Simulation summary

Task: estimate the r2SCAN result for CaLa4Pb2GeBi (C2/m).
Answer: heat of formation -0.93 eV per atom

Task: estimate the Ziman's formula (on r2SCAN's electron-phonon coupling, with PBEsol's spin-orbit correction) result for Hf$_{7}$Os$_{8}$Sc (P4/mmm, no. 123).
Answer: phonon-limited TCR at room temperature (r2SCAN, including any SOC correction) 0.359 % per K

Task: estimate the r2SCAN result for Ti5B4C3 (P-3m1).
Answer: ρ(300 K) 12.1 μΩ-cm

Q: What does r2SCAN+rVV10 give for Sb$_{2}$Sn$_{2}$Sr (R$\bar{3}$m, no. 166)?
A: The magnetization M is 0.00 μ_B/atom.

Task: estimate the r2SCAN result for AlRh$_{3}$Zn$_{2}$ (P$\bar{3}$m1, no. 164) (spin-orbit: if heavy).
Answer: line resistivity at 8 nm linewidth and 300 K (square cross-section, r2SCAN with any spin-orbit coupling correction) 14.3 μΩ-cm

Q: What does PBEsol give for a B$_{2}$Co$_{2}$Y(116) slab (I4/mmm, no. 139) (NM calculation)?
A: The WF is 3.67 eV.

Task: estimate the r2SCAN result for FeNiO$_{3}$ (R$\bar{3}$, no. 148).
Answer: heat of formation -1.34 eV per atom

Q: What does Eliashberg theory (on r2SCAN's linear response, with PBEsol's spin-orbit correction) give for SiTe$_{2}$ (R$\bar{3}$m, no. 166) (spin-orbit: if heavy)?
A: The superconducting transition temperature from isotropic Eliashberg theory is 5.2 K, the T$_{c}$ (anisotropic Eliashberg, r2SCAN, any SOC correction included) is 5.8 K, the electron-phonon coupling strength is 0.93, the α²F-weighted log-average phonon energy from r2SCAN, including any correction for SOC is 9.3 meV, the linear specific heat coefficient γ$_{el}$ (r2SCAN, incl. any SOC correction) is 7.37 mJ/(mol K²) and the London magnetic penetration depth of the defect-free crystal (r2SCAN plus any SOC correction) is 85 nm.

Task: estimate the r2SCAN result for an AlGaO$_{4}$Zn(001) slab (Imma, no. 74).
Answer: surface energy γ 1.44 J/m2

Task: estimate the r2SCAN, harmonic result for GeRuSc (P$\bar{6}$2m, no. 189) (element: Ge).
Answer: square root of the one-axis MSD of germanium atoms at 298 K calculated with the r²SCAN functional 0.07 Å

Q: What does HSE06 give for AsNaZn (P4/nmm, no. 129)?
A: The computed minimum vertical gap between the valence and conduction bands is 1.15 eV, the density is 4.41 g/cc and the energy relative to competing phases is -93 meV/atom.

Task: estimate the r2SCAN result for monoclinic TbInF4(001) (Cm).
Answer: surface energy γ 0.02 J/m2

Q: What does r2SCAN+U+rVV10 give for ordered Cs$_{0.5}$K$_{0.5}$FeSiO$_{4}$ (P2$_{1}$, no. 4)?
A: The G-modulus is 23 GPa and the E-modulus is 56 GPa.

Q: What does r2SCAN+U give for CrTiO3 (C2)?
A: The magnetization M is 0.00 μ_B/atom.

Task: estimate the r2SCAN result for AlBa$_{3}$FO$_{4}$ (I4/mcm, no. 140) (remark: without LO-TO splitting).
Answer: ω$_{max}$(Γ) 702 1/cm

Q: What does r2SCAN give for the (110) surface of MgW2O6 (P42/mnm)?
A: The WF is 4.66 eV.

Task: estimate the strained cells' stresses (r2SCAN) result for C$_{3}$Lu$_{2}$Y$_{2}$ (I2$_{1}$3, no. 199) (temperature: 600, bands: hse06, carriers: holes, doping: 19).
Answer: AMSET input longitudinal modulus 127 GPa

Q: What does r2SCAN give for CoMn3N4 (I4/mmm)?
A: The magnetization M is 0.00 μ_B/atom.

Task: estimate the PBEsol result for a NbO$_{4}$Sr$_{2}$(110) slab (I4/mmm, no. 139).
Answer: surface energy γ 1.05 J/m2

Q: What does r2SCAN give for FeRuSi$_{4}$ (Cmce, no. 64)?
A: The heat of formation is -0.41 eV per atom.

Q: What does G₀W₀@r2SCAN give for CLu$_{2}$N (P4/mmm, no. 123)?
A: The hot-electron lifetime at 2 eV (G0W0) is 6.0 fs, the λ$_{IMFP}$ of electrons at an energy of 2 eV (G0W0) is 5.4 nm, the λ$_{IMFP}$ of electrons at an energy of 5 eV (G0W0) is 2.4 nm, the hot-hole lifetime at 2 eV (G0W0) is 2.2 fs and the hot-hole inelastic mean free path λ$_{h}$ at 2 eV from one-shot GW is 0.7 nm.

Task: estimate the r2SCAN+rVV10 result for LaBe2B3O8 (P1).
Answer: density 4.58 g/cc, energy relative to competing phases 44 meV/atom and E$_{coh}$ 6.83 eV per atom

Task: estimate the r2SCAN result for a BeP$_{2}$Si(110) slab (Pna2$_{1}$, no. 33) (remark: may be polar).
Answer: surface energy γ 1.13 J/m2

Task: estimate the anisotropic Eliashberg theory in PBEsol result for Ca4ZnSi7 (P-6m2).
Answer: anisotropic Eliashberg T$_{c}$ 6.5 K